| Formula | Case | Theory | Remark | Gibbs energy of activation at 25 °C taken as the largest increase from the reactants or any preceding minimum on or off the reaction path [kJ mol⁻¹] | log10 of the per-bond transition state theory rate in s⁻¹ at 25 °C in 1 M etchant |
|---|---|---|---|---|---|
| hydrolysis of the Si–N linkage of the Si(NH2)2-NH moiety in a ring-shaped silicon nitride model cluster, Si(NH2)2NH(SiH2NH)3, in water with H3O⁺ acting as the acid | 1 M etchant, 3 more waters treated explicitly, associative channel | ωB97M-V/C-PCM//B3LYP-D4 | this method missed its lab check; probably overstates the barrier, as another protonated group would leave first; ωB97M-V's Si-N barriers are far below those from measured etch rates | 63.1 | 1.7 |